Calculated properties

PbHg₄Te₃Se₂ in C2/m by PBEsol+D3(BJ) → density of states within about 0.2 eV of the Fermi level 0.440 states/eV per atom
SrMgZnSi₂ in I4̄m2 by PBEsol → density of states within about 0.2 eV of the Fermi level 0.277 states/eV per atom, shear modulus (Hill average) 40.88 GPa, Young's modulus (Hill average) 100.5 GPa, elastic constant C11 110.9 GPa, elastic constant C12 32.82 GPa, elastic constant C13 38.48 GPa
CaYCuSi in F4̄3m by PBEsol → density of states within about 0.2 eV of the Fermi level 0.428 states/eV per atom, mean Fermi velocity 4.288 10⁵ m/s, shear modulus (Hill average) 38.89 GPa, Young's modulus (Hill average) 97.79 GPa, elastic constant C11 107.4 GPa, elastic constant C12 47.03 GPa
GeSiC in P3m1, -1% uniaxial strain along [0001] by r2SCAN → density of states within about 0.2 eV of the Fermi level 0.170 states/eV per atom, energy relative to the unstrained cell 1.389 meV/atom, uniaxial stress, positive in tension -2.823 GPa
ordered HfS₀.₅SeTe₀.₅ in P3m1 by rVV10 → density of states within about 0.2 eV of the Fermi level 0.230 states/eV per atom
InAlPBi in Pmc21 by LDA → density of states within about 0.2 eV of the Fermi level 0.035 states/eV per atom
TiMoN in P4/nmm, lattice parameters set to HfMoN values by optB88-vdW → density of states within about 0.2 eV of the Fermi level 0.641 states/eV per atom
ordered Ge₀.₁₂₅Si₀.₈₇₅ in R3 by vdW-DF2 → density of states within about 0.2 eV of the Fermi level 0.034 states/eV per atom
Sr₂Au₃Pb in R3̄m by PBEsol → density of states within about 0.2 eV of the Fermi level 0.441 states/eV per atom, shear modulus (Hill average) 23.51 GPa, Young's modulus (Hill average) 63.12 GPa, elastic constant C11 97.33 GPa, elastic constant C12 45.55 GPa, elastic constant C13 54.53 GPa
ordered Sn₀.₃Si₀.₇ in I4̄m2, +3% [110] uniaxial strain by AM05+SOC (remark: doubtful: the average over energy may be far from the value at the Fermi level itself, and can even change the other way) → density of states within about 0.2 eV of the Fermi level 0.139 states/eV per atom
MgZr₂Sn in P4/mmm by rMS-RPBEl → density of states within about 0.2 eV of the Fermi level 0.817 states/eV per atom, mean Fermi velocity 4.051 10⁵ m/s
MgLa₂Y in P4mm, +0.8% (001) biaxial strain by SCAN → density of states within about 0.2 eV of the Fermi level 1.250 states/eV per atom, mean Fermi velocity 2.918 10⁵ m/s, energy relative to the unstrained cell 0.184 meV/atom, mean in-plane stress, positive in tension 0.203 GPa
Pd5CdSe in P4/mmm by HSE06 → density of states within about 0.2 eV of the Fermi level 0.242 states/eV per atom
HfIrCu in Cmcm, -1.5% biaxial strain in the (010) plane by r2SCAN → density of states within about 0.2 eV of the Fermi level 0.520 states/eV per atom, energy relative to the unstrained cell 6.483 meV/atom, mean in-plane stress, positive in tension -4.446 GPa
L21 HfCo₂Sn by PBEsol+SOC → density of states within about 0.2 eV of the Fermi level 0.395 states/eV per atom, largest spin moment on one atom 1.051 μB, largest orbital moment on one atom, in size 0.064 μB
SnPbGe₂ in Pmc2₁, +1.6% equibiaxial strain in (001), other strain components zero by HSE06 → density of states within about 0.2 eV of the Fermi level 0.040 states/eV per atom, energy relative to the unstrained cell 5.655 meV/atom, mean in-plane stress, positive in tension 1.839 GPa